compound  space group  system  theory  remark  result
Na2GeClBr3  Immm  -  PBEsol  -  calculated electronic band gap 0.93 eV
ordered Mo0.375W0.625  C2  keeping the Nb3W5 lattice  HSE06  -  calculated electronic band gap 0.00 eV
Na2AgAuSe2  P-6m2  -  PBEsol  -  lowest zone-center optical phonon frequency (negative if imaginary) 32.51 cm^-1
B7NP6  I-4m2  -3.6% axial strain along [001] at fixed cross-section  mBJ  -  calculated direct gap Eg,dir 1.215 eV
SrMg2In  F-43m  -  vdW-DF3-opt2  -  mean atomic volume 26.8 Å³ per atom
TiAlSb  P4/nmm  -  PBEsol  -  E_form -0.32 eV/atom
NaLi2Nb3O6  Cm  -  r²SCAN  -  average high-frequency dielectric constant 7.955; orientationally averaged refractive index in the long-wavelength limit 2.821
HgSnSe  Cmme  +2% (001) biaxial strain  HISS+SOC  -  calculated electronic band gap 0.00 eV
Hf2ZrPt  P4/mmm  -  r²SCAN  -  in-plane ρλ product 11.02 10⁻¹⁶ Ω m²; c-axis resistivity–mean free path product 15.51 10⁻¹⁶ Ω m²
V3Mn2Co  P4/mmm  -  PBEsol+SOC  -  net spin moment 0.26 μB/atom
Zn2PtO4  Cmmm  -  HSE06  -  calculated direct gap Eg,dir 3.124 eV
Hf2ZrCuN  P4/mmm  -  HSE06  without LO-TO splitting  maximum zone-center phonon frequency (no LO-TO splitting) 625 cm^-1
ZrTiTa4Mo6  C2/m  -  r²SCAN  -  mean atomic volume 16.8 Å³ per atom
Ta2WMoC4  P3m1  -  HSE06  -  calculated electronic band gap 0.00 eV
LiHgSeI  R3m  -  PET-OMat-S (machine-learned potential)  -  C44 5.83 GPa; polycrystalline Poisson's ratio ν (Hill average) 0.340; speed of sound (longitudinal, polycrystalline) 2.595 km s⁻¹; vt (polycrystal) 1.276 km s⁻¹; ΘD (elastic) 134.5 K
LaAgOSe  P4/nmm  uniaxial strain ε = -1% along [001]  PBEsol  -  lowest zone-center optical phonon frequency (negative if imaginary) 48.50 cm^-1